Simulation summary

formula, symmetry, method, remark, magnetic moment [Bohr magnetons per atom]
Al4Nb3O14, "P-1, #2", DFT (r2SCAN), the magnetic order is undecided, 0.05
Hf2ZrN2, R-3m, DFT (r2SCAN), -, 0.00
MoAlGe, "Fdd2, #43", DFT (r2SCAN), -, 0.00
Li2Cd3S4, P42/nmc, r²SCAN+rVV10, -, 0.00